compound  system  method  remark  result
a-SnO2  reaction Sn-O + H2O → Sn-OH + H-O of one molecule with one Sn-O bond, at one 2.05 Å bond picked as typical, with the attacked Sn bonded to 6 O, and the leaving O to 3 Sn at angles of 102° and 130° to the bond  transition-state theory on r2SCAN+rVV10  not checked against measurements; a learned potential made the glass; other bonds change too; may be several orders of magnitude too high; the search is unsure in glasses with a metal; includes the molecule's move from another atom, where it may react more easily; the attacked bond doesn't fully break; no tunnelling or back reaction  log10 of the rate constant in s⁻¹ (once the molecule is beside the bond, 25 °C) 11.6
wurtzite aluminum nitride  zinc–zinc defect pair (Zn_Al–Zn_Al), charge -1, spin 1/2, about Cs symmetry, nucleus: Zn with 4 N at 1.99 to 2.04 Å, part of the defect, 2.03 Å from the atom with the most spin  r2SCAN on HSE06 geometries  the isotropic part lacks core polarization  isotropic ⁶⁷Zn hyperfine coupling a -28.7 MHz; axial ⁶⁷Zn hyperfine coupling b (A∥ = a + 2b) 5.04 MHz
fluorinated (-111) face of monoclinic-phase HfO2 carrying 18.3 fluorine atoms per square nanometer  N atom (bonded to 2 H and N, and to Hf of the surface; donating an H bond to F; one of 2 alike) of intact adsorbed N2H4, coverage 0.76 per nm²  PBEsol ΔSCF on r2SCAN+rVV10 geometries  not checked against measurements; the surface is metastable, as it has a lower form; a bond of the surface opens  core-level N 1s binding-energy shift (relative to N bonded to 2 H and N in gaseous N2H4) 1.74 eV
cubic yttria  zirconium–hydrogen defect pair (Zr_Y–H_i), charge 0, on the Y site with 6 O at 2.28 Å, atom: Y with 6 O at 2.23 to 2.43 Å and 1 H at 2.28 Å, 2.3 Å from the defect  HSE06 ΔSCF on r2SCAN geometries  such values missed their lab check, which had only other elements  core-level Y 3d binding-energy shift (relative to the same site in the perfect crystal) 0.03 eV; core-level Y 3d binding-energy shift (relative to the mean over Y's sites in the perfect crystal) 0.01 eV
thermal NiCp2/HI/H2 ALD of Ni on Ni(111)  doses: 10 Pa for 2 s then 100 Pa for 10 s then 100 Pa for 10 s, with 5 s purges  a mean-field microkinetic model on optB88-vdW//rev-vdW-DF2 (worse than guessing on published processes)  this model missed its lab check; the model has no sink for the precursor's carbon, so any that stays limits growth; no growth of Ni, with solid C favoured; that may be false, as this functional puts deposition too far uphill  net Ni growth per cycle (100 °C) 0.12 atoms/nm²
the gas-phase insertion VCl4 + SiF2 → V(SiClF2)Cl3  -  PW6B95-D3(BJ)//ωB97X-D3(BJ)  the same calculation in ωB97M-V missed its lab check on activation energies  activation enthalpy at 298 K (from separated reactants, doublet path) -7.3 kJ/mol
decomposition of surface-bound IrF6 to surface-bound IrF5 and F on Ir(211) with 3.7 coadsorbed B atoms per nm²  1.09 nm² cell  rev-vdW-DF2  further bonds break past the saddle  Ir-F distance in the transition state (breaking bond) 2.50 Å; magnitude of the transition state's imaginary frequency (rigid slab) 90 cm-1; net Bader charge on the adsorbate in the transition state -1.93 e; zero-point correction to the forward barrier -0.03 eV
diffusive transport of tantalum in the bulk of copper  -  DFT-PBEsol  the same calculation in r2SCAN missed its lab check  activation energy including any defect formation 1.97 eV
hydroxyl-covered (0001) face of alpha-Al2O3 with 15.3 bridged OH groups/nm²  gain peak (mostly the antisymmetric deformation of CH3 bonded to O) in the infrared difference spectrum (after less before, reacting groups only, field normal to the surface, 20 cm-1 line width) of the step O-H* + SiPh(OMe)3 → O-SiPh(OMe)2* + MeOH, 1.4 nm² cell  r2SCAN+rVV10  not checked against measurements; the product may have lower forms  infrared intensity gained (per cell, as that of one line of the same height) 3.5 km/mol
OH-terminated m-ZrO2(-111) (4.5 bridging OH nm⁻²)  C atom (bonded to H, 2 C and Pt; one of 3 alike) of intact adsorbed Pt(MeCp)Me3, coverage 0.75 per nm²  r2SCAN+rVV10  -  bond length C-H 1.08 Å; shortest bond length C-C 1.41 Å; longest bond length C-C 1.44 Å; bond length C-Pt 2.33 Å; height above the adsorbate-free surface's top heavy atom 1.7 Å
amorphous HfSiO4  reaction Si-O + HCl → Si-Cl + H-O of one molecule with one Si-O bond, at one 1.6 Å bond picked for a low product, with the attacked Si bonded to 4 O, and the leaving O to 2 Si at an angle of 130° to the bond  rev-vdW-DF2 on r2SCAN+rVV10 geometries  the same calculation in r2SCAN+rVV10 missed its lab check on reaction energies; a learned potential made the glass; the search is unsure in glasses with a metal; the molecule splits at another bond first; the attacked bond doesn't fully break  reaction energy (from the free gas and the empty glass, negative if favourable) -0.48 eV
4H-silicon carbide  scandium–titanium defect pair (Sc_Si–Ti_Si), 4H polytype, charge 0, spin 1/2, on the quasi-cubic site of Si and the quasi-cubic site of Si, about C1 symmetry, nucleus: C with 4 Si at 1.87 to 1.90 Å, 2.8 Å from the atom with the most spin, the lower in isotropic coupling's size of 2 such  DFT-HSE06  -  principal ¹³C hyperfine value (smallest in size) 8.00 MHz; principal ¹³C hyperfine value (middle in size) 8.17 MHz; principal ¹³C hyperfine value (largest in size) 29.9 MHz; core-polarization part of the isotropic ¹³C hyperfine coupling -7.77 MHz